{"compound": "rhodochrosite (MnCO3)", "space_group": "R-3c", "system": "+4.5% shear strain between [0001] and [11-20]", "method": "DFT (LDA)", "remark": "not the ground state", "maximum spin magnetic moment on a single atom [μB]": 4.821, "measured": "unstrained MnCO3 (calcite, R-3c): ordered moment = 5 μB (for Mn)"}
{"compound": "MnO", "space_group": "I-4m2, No. 119", "system": "on the lattice of CoO", "method": "DFT-PBEsol", "maximum spin magnetic moment on a single atom [μB]": 3.679, "measured": "unstrained MnO (Fm-3m): ordered moment = 4.58 μB (for Mn)"}